DFT results

Crystal	System	Method	Remark	Result
amorphous multicomponent oxide with In, Ga and Zn cations in a mole ratio of 2:1:3	Zn atom (bonded to 5 O; 2.85 Å from the defect) at an O vacancy holding two H (charge +2; as one H on metal and a hydroxyl; the missing O was bonded to 3 In and 1 Zn; nearest metals In at 2.1 Å, In at 2.1 Å, Zn at 2.5 Å, In at 2.6 Å and Zn at 3.2 Å)	DFT-r2SCAN	such values missed their lab check; a learned potential made the glass	⁶⁷Zn C_Q -28.1 MHz; quadrupolar asymmetry parameter η_Q 0.70
amorphous indium zinc oxide with an atomic In:Zn ratio of 1:3	Zn atom (bonded to 4 O at 1.96 to 2.15 Å), pristine structure from quench run 5	HSE06 on r2SCAN geometries	such values missed their lab check; a learned potential made the glass	⁶⁷Zn C_Q 22.1 MHz